Calculated properties

compound & symmetry & system & functional & remark & result \\
\hline
monoclinic Ge7Si4C & Cm, monoclinic & neutral germanium vacancy (site 6 of 7), 36-atom cell & PBEsol & - & electronic DOS in a window of about ±0.4 eV centered on the Fermi energy 0.214 states/eV per atom \\
monoclinic LaLu3Te2SeS & Pm, monoclinic & - & PBEsol & - & electronic DOS in a window of about ±0.4 eV centered on the Fermi energy 0.401 states/eV per atom; Hill shear modulus 34.99 GPa; Young's modulus E in the Hill approximation 91.32 GPa; maximum phonon frequency at Γ (simulation cell) 322.0 cm-1; E_mix (ref. La4Te2SeS and Lu4Te2SeS, both P2/m) 9.942 meV per atom; VRH Poisson's ratio 0.305 \\
hexagonal Zr2V3Ir & P63/mmc, hexagonal & - & PBEsol & - & electronic DOS in a window of about ±0.4 eV centered on the Fermi energy 1.055 states/eV per atom \\
tetragonal AuCu3Zn4 & P4/mmm, tetragonal & neutral copper-on-gold antisite defect, 32-atom cell & AM05 & - & electronic DOS in a window of about ±0.4 eV centered on the Fermi energy 0.254 states/eV per atom \\
orthorhombic AgCuSbS4 & Imma, orthorhombic & - & r2SCAN & - & electronic DOS in a window of about ±0.4 eV centered on the Fermi energy 0.371 states/eV per atom \\
rhombohedral Mo3S3I & R-3, rhombohedral & bromine atom occupying an iodine lattice site, 1 in 4 & LDA & - & electronic DOS in a window of about ±0.4 eV centered on the Fermi energy 0.577 states/eV per atom \\
orthorhombic Hf2TiNi4Ge4 & Immm, orthorhombic & neutral germanium vacancy (9-fold site), 33-atom cell & HSE06 & - & electronic DOS in a window of about ±0.4 eV centered on the Fermi energy 0.263 states/eV per atom \\
cubic BaSr3Pd & Pm-3m, cubic & - & HSE06 & - & electronic DOS in a window of about ±0.4 eV centered on the Fermi energy 0.721 states/eV per atom \\
cubic AuIn2 & Fm-3m, cubic & - & r2SCAN+D3(BJ)-ATM & doubtful & electronic DOS in a window of about ±0.4 eV centered on the Fermi energy 0.295 states/eV per atom \\
rhombohedral Ag3CuCo2Sn2 & R-3m, rhombohedral & - & HSE06 & - & electronic DOS in a window of about ±0.4 eV centered on the Fermi energy 0.254 states/eV per atom \\
orthorhombic SrRhZn & Pnma, orthorhombic & - & optB88-vdW & - & electronic DOS in a window of about ±0.4 eV centered on the Fermi energy 0.484 states/eV per atom \\
PtAgBi6 & R-3 & Cd substituting for Ag, 1 in 4 & HISS & doubtful & electronic DOS in a window of about ±0.4 eV centered on the Fermi energy 0.390 states/eV per atom \\